At the r²SCAN+SOC level, Pd2Pt6Ga in Imm2, no. 44 (remark: doubtful: it includes the strain energy of another functional's geometry) shows a formation energy of -0.22 eV per atom.

According to PET-OMat-S (machine-learned potential), LuCu2Ni2In in P-4m2, no. 115 has a formation energy of -0.34 eV per atom.

According to PBEsol, Pb2CdSn3S6 in C2/m, no. 12 has a formation energy of -0.49 eV per atom.

At the LDA level, Bi2S2Se in R3m, no. 160 shows a formation energy of -0.42 eV per atom.

According to BEEF-vdW, KGaSnS4 in I-4, no. 82 has a formation energy of -0.81 eV per atom.

At the HSE06 level, CuCo3Al2 in P4/mmm, no. 123 (remark: doubtful: it includes the strain energy of another functional's geometry) shows a formation energy of -0.18 eV per atom.

According to PBEsol, Ba4BiTe2Br in I4/mmm, no. 139 has a formation energy of -1.66 eV per atom.

At the PBEsol level, NbAlW2Ru4Co8 in I4mm, no. 107 shows a formation energy of -0.10 eV per atom.

According to HSE06, CuNi3Sn3 in Cm, no. 8 (remark: doubtful: it includes the strain energy of another functional's geometry) has a formation energy of -0.13 eV per atom.

According to PBEsol, WCo6 in I4/mmm, no. 139 has a formation energy of 0.08 eV per atom.

According to vdW-DF-C09, SrLiAs in P63/mmc, no. 194 has a formation energy of -1.15 eV per atom.

According to MACE-MPA-0 (machine-learned potential), Co2Ni3PtSi6 in Pm, no. 6 has a formation energy of -0.46 eV per atom.

According to HSE06, AgCuIn4 in C2/m, no. 12 (remark: doubtful: it includes the strain energy of another functional's geometry) has a formation energy of 0.00 eV per atom.

At the PBEsol level, ordered Ge0.8125Sn0.1875 in R3m, no. 160 shows a formation energy of 0.04 eV per atom.

At the LDA level, NiCu5Sn2 in Pmm2, no. 25 (remark: doubtful: it includes the strain energy of another functional's geometry) shows a formation energy of -0.04 eV per atom.

At the AM05 level, Cu2SnSb in P-6m2 shows a formation energy of -0.04 eV per atom.